Simulation summary

H_ad on free-standing ML GaSe was studied in HSE06, where its most stable charge with Fermi level in mid gap equals 1 e, its highest stable charge equals 1 e and its lowest stable charge equals -1 e.
Se_Mo substitutional impurity in unsupported Janus monolayer MoSSe with 2H structure was studied in HSE06, where its most stable charge with Fermi level in mid gap equals 0.00 e, its highest stable charge equals 1 e and its lowest stable charge equals -1 e.
Within rev-vdW-DF2, the Li adatom defect in free-standing monolayer WS₂ (2H phase) is found to have a most stable charge with Fermi level in mid gap of 1 e.
Within r2SCAN+rVV10, the in-layer B interstitial defect in free-standing ML 2H-MoSe₂ is found to have a most stable charge with Fermi level in mid gap of 0.00 e.
vanadium on B's site in free-standing monolayer h-BN was studied in HSE06, where its most stable charge with Fermi level in mid gap equals 0.00 e, its highest stable charge equals 1 e and its lowest stable charge equals -1 e.
Within HSE06, a vacancy of S beside a vacancy of S across the layer in free-standing monolayer 1T-ZrS2 (remark: a further charge may be stable) is found to have a most stable charge with Fermi level in mid gap of 2 e, a highest stable charge of 2 e and a lowest stable charge of 0.00 e.
Within HSE06, the Mo adatom defect in free-standing monolayer MoS₂ (2H phase) is found to have a most stable charge with Fermi level in mid gap of 1 e, a highest stable charge of 1 e and a lowest stable charge of 0.00 e.
sulfur atom replacing platinum in a free-standing 1T-PtS₂ monolayer was studied in dielectric-dependent range-separated hybrid r2SCAN, where its most stable charge with Fermi level in mid gap equals 0.00 e, its highest stable charge equals 1 e and its lowest stable charge equals -1 e.
Within rev-vdW-DF2, O on an outer site of N in free-standing monolayer MoSi2N4 is found to have a most stable charge with Fermi level in mid gap of 1 e.
an adatom of In on free-standing monolayer 2H-MoTe2 was studied in r2SCAN+rVV10, where its most stable charge with Fermi level in mid gap equals 1 e.
Within rev-vdW-DF2, Se_P in single-layer phosphorene without substrate is found to have a most stable charge with Fermi level in mid gap of 0.00 e.
Within HSE06, an adatom of W on free-standing monolayer WSe2 (2H) under 2% biaxial tension is found to have a most stable charge with Fermi level in mid gap of 0.00 e, a highest stable charge of 1 e and a lowest stable charge of -1 e.
Within dielectric-dependent range-separated hybrid r2SCAN, Ti_ad on free-standing ML GaS is found to have a most stable charge with Fermi level in mid gap of 1 e, a highest stable charge of 2 e and a lowest stable charge of -2 e.
an adatom of H on free-standing pentagonal monolayer PdS₂ was studied in HSE06, where its most stable charge with Fermi level in mid gap equals 0.00 e, its highest stable charge equals 1 e and its lowest stable charge equals -1 e.
Within r2SCAN+rVV10, Ta on W's site in free-standing monolayer WSSe (Janus 2H) is found to have a most stable charge with Fermi level in mid gap of -1 e.
Within HSE06, O replacing one S atom in isolated 1L puckered SnS is found to have a most stable charge with Fermi level in mid gap of 0.00 e and an only stable charge of 0.00 e.
single Li adatom on a freestanding 1T-SnS₂ monolayer was studied in r2SCAN+rVV10, where its most stable charge with Fermi level in mid gap equals 1 e.
Within rev-vdW-DF2, a vacancy of Se beside a vacancy of Se in the same plane in free-standing monolayer 1T-PtSe2 is found to have a most stable charge with Fermi level in mid gap of 0.00 e.
F substitutional at the Se site of freestanding single-layer InSe was studied in dielectric-dependent range-separated hybrid r2SCAN, where its most stable charge with Fermi level in mid gap equals 1 e, its highest stable charge equals 1 e and its lowest stable charge equals -1 e.
Within r2SCAN+rVV10, Re on Hf's site beside a vacancy of S in free-standing monolayer 1T-HfS2 (remark: a further charge may be stable) is found to have a most stable charge with Fermi level in mid gap of 1 e.
Within dielectric-dependent range-separated hybrid r2SCAN, H_ad on free-standing ML GaTe is found to have a most stable charge with Fermi level in mid gap of 1 e, a highest stable charge of 1 e and a lowest stable charge of -1 e.